{"compound": "Pd2Au3Cu", "space_group": "C2/m", "system": "V_Pd^{0} defect (site 3 of 3), 36-atom simulation cell, with respect to the elemental phases", "method": "DFT-PBEsol", "ΔE_f [eV]": 1.1}
{"compound": "ScOI", "system": "sheet", "method": "HSE12", "ionization potential (IP) [eV]": 6.6}